Computed values

When Si: silicon with 1 C and 1 P added, and 3 Si removed, in charge state +1, structure b3ab78 is calculated with PBEsol, the energy relative to the initial configuration is -0.28 eV.